| Compound | Space group | Case | Method | Remark | A_iso(²⁵Mg) [MHz] | b(²⁵Mg) = (A∥ − a)/2 [MHz] |
|---|---|---|---|---|---|---|
| MgO | Fm-3m | V_Mg-Na_Mg, charge -1, spin 1, about C2v symmetry, nucleus: Mg with 6 O at 2.02 to 2.16 Å, 2.02 Å from the atom with the most spin, mean of 2 alike | HSE06 | the isotropic part lacks core polarization | 1.50 | -0.16 |